DFT results

* orthorhombic Rh-Pt-Zn compound RhPt2Zn (Cmmm), Ni_Rh center, 1 out of 8: BEEF-vdW density of states within about 0.4 eV of the Fermi level 0.782 states/eV per atom
* trigonal scandium ruthenium gallium germanide Sc3RuGa3Ge2 (P31m): HISS density of states within about 0.4 eV of the Fermi level 0.170 states/eV per atom